DFT results

Task: estimate the r2SCAN-D4/SMD//B3LYP-D4 result for the aqueous cleavage of the Si-O bond of Si(OH)3-OH by OH⁻ with N(CH3)4⁺ (associative mechanism, 3 additional explicit waters, preformed etchant complex at 1 mol/L) (remark: this method missed its lab check).
Answer: G(reactant complex) − G(separated reactants) at 25 °C -21.9 kJ/mol, activation free energy from the separated reactants to the first transition state (Si–O bond formation) at 25 °C 27.2 kJ/mol, free energy of the adduct intermediate relative to the isolated reactants at 25 °C 7.0 kJ/mol, free energy of the second transition state (Si–O bond breaking) relative to the isolated reactants at 25 °C 29.3 kJ/mol and G(product complex) − G(separated reactants) at 25 °C -23.4 kJ/mol

Task: estimate the LC-ωPBE-D3(BJ)/SMD//B3LYP-D4 result for the aqueous cleavage of the Ge-H bond of Ge(SiH3)3-H (a cluster model of SiGe) by water (helped by NH3) (3 further explicit waters, etchant at 1 mol/L, direct path with no adduct) (remark: this method missed its lab check).
Answer: G(reactant complex) − G(separated reactants) at 25 °C 23.9 kJ/mol, Gibbs free energy of activation for Ge–O bond formation, Ge–H bond cleavage and H transfer at 25 °C relative to the separated reactants 144.9 kJ/mol and G(product complex) − G(separated reactants) at 25 °C 37.0 kJ/mol

Q: What does ωB97M-V/SMD//B3LYP-D4 give for the W-O bond-breaking step in wet etching of WO₃ (modeled by the WO₂(OH)-OWO₂OH cluster) by liquid water (hydrolysis pathway, in pure water, 2 extra water molecules treated explicitly) (remark: this method missed its lab check; includes the metal's uptake of water; the metal may hold too few waters; forms with a further bridge, which can be much lower, were left out)?
A: The G(reactant complex) − G(separated reactants) at 25 °C is -27.5 kJ/mol and the G(product complex) − G(separated reactants) at 25 °C is -3.6 kJ/mol.

Q: What does ωB97M-V/SMD//B3LYP-D4 give for the aqueous cleavage of the Ti-O bond of TiF3-OSi(OH)3 (a cluster model of a silicate of Ti) by water (3 further explicit waters, in pure water, hydrolysis) (remark: this method missed its lab check; includes the metal's uptake of water; the metal may hold too few waters; forms with a further bridge, which can be much lower, were left out)?
A: The G(reactant complex) − G(separated reactants) at 25 °C is -47.6 kJ/mol and the G(product complex) − G(separated reactants) at 25 °C is -28.0 kJ/mol.

Q: What does LC-ωPBE-D3(BJ)/SMD//B3LYP-D4 give for the aqueous cleavage of the Mo-O bond of MoO2(OH)-OMoO2OH (a cluster model of MoO3) by acid hydrolysis with H3O⁺ (3 further explicit waters, etchant at 1 mol/L, hydrolysis) (remark: this method missed its lab check; includes the metal's uptake of water; the metal may hold too few waters; forms with a further bridge, which can be much lower, were left out)?
A: The G(reactant complex) − G(separated reactants) at 25 °C is 20.7 kJ/mol and the G(product complex) − G(separated reactants) at 25 °C is 49.2 kJ/mol.

Q: What does r2SCAN-D4/SMD//B3LYP-D4 give for the aqueous SnF₃-OSn(OH)₃ + F⁻ reaction (Sn–O cleavage, SnO₂ cluster model) (3 additional explicit H₂O, etchant at 1 mol L⁻¹, path starting with binding of the new group at the metal center) (remark: this method missed its lab check; includes the metal's uptake of water; the metal may hold too few waters; forms with a further bridge, which can be much lower, were left out)?
A: The G(reactant complex) − G(separated reactants) at 25 °C is -173.8 kJ/mol, the free energy of TS1 (Sn–F formation with H transfer) relative to the isolated reactants at 25 °C is -133.1 kJ/mol, the Gibbs energy with respect to the infinitely separated reactants of the intermediate with the bond intact and a new group other than water coordinated to the metal at 25 °C is -215.9 kJ/mol and the G(product complex) − G(separated reactants) at 25 °C is -179.2 kJ/mol.

Q: What does LC-ωPBE-D3(BJ)/SMD//B3LYP-D4 give for the cleavage of the Si–Si bond in the Si cluster model SiH(SiH₃)₂-SiH₃ by aqueous OH⁻ (6 additional explicit water molecules, 1 M etchant, associative mechanism) (remark: this method missed its lab check)?
A: The G(reactant complex) − G(separated reactants) at 25 °C is 26.6 kJ/mol, the activation free energy from the separated reactants to the first transition state (Si–O bond formation) at 25 °C is 55.6 kJ/mol, the free-energy difference at 25 °C (first intermediate, an adduct, minus separated reactants) is 40.7 kJ/mol, the Gibbs energy change from the separated reactants to transition state 2 (Si–Si bond scission) at 25 °C is 77.3 kJ/mol, the G(INT2) − G(separated reactants) at 25 °C (bond broken, new group on the center) is 65.7 kJ/mol and the ΔG‡ for H transfer via TS3 measured from the separated reactants at 25 °C is 63.3 kJ/mol.

Task: estimate the r2SCAN-D4/SMD//B3LYP-D4 result for the aqueous cleavage of the Si-O bond of Si(OH)3-OH by F⁻ (2 further explicit waters, etchant at 1 mol/L, associative path) (remark: this method missed its lab check).
Answer: G(reactant complex) − G(separated reactants) at 25 °C -11.6 kJ/mol, activation free energy from the separated reactants to the first transition state (Si–F bond formation) at 25 °C 17.0 kJ/mol, free energy of the adduct intermediate relative to the isolated reactants at 25 °C 10.1 kJ/mol, relative Gibbs energy of TS2 (Si-O cleavage and H transfer, 25 °C, separated reactants = 0) 49.9 kJ/mol and G(product complex) − G(separated reactants) at 25 °C 4.0 kJ/mol